Computed values

compound	symmetry	theory	POP share of the total hole scattering rate at 600 K (pure crystal) [%]	thermoelectric power factor (PF) anisotropy ratio, best/worst axis, with hole doping optimized for the best axis (AMSET, T = 600 K)	AMSET best-axis power factor S²σ at optimal hole doping at 600 K [μW/(cm K²)]	σ (p = 10¹⁹ cm⁻³, 600 K, AMSET) [S/cm]	hole mobility at p = 10¹⁹ cm⁻³ and 600 K (AMSET) [cm²/(V s)]
antimony phosphate	P2_1/m	AMSET without the carriers' screening of phonons (r2SCAN's bands fitted to HSE06's, with spin-orbit coupling)	98	14.5	5.8	4	3
antiperovskite BiCa3N	-	AMSET without the carriers' screening of phonons (r2SCAN's bands fitted to HSE06's, with spin-orbit coupling)	99	1.0	6.6	132	82